{"formula": "NiPtMn2", "sg": "I4/mmm", "xc": "PBE", "remark": "not the ground state", "orientationally averaged unscreened plasma frequency [eV]": 5.505, "free-carrier plasma energy in the ab plane [eV]": 4.941, "c-axis unscreened plasma energy [eV]": 6.488, "directionally averaged resistivity–mean free path product [10⁻¹⁶ Ω m²]": 10.69, "bulk resistivity × MFP, basal plane [10⁻¹⁶ Ω m²]": 15.04, "ρλ along the c-axis [10⁻¹⁶ Ω m²]": 6.767}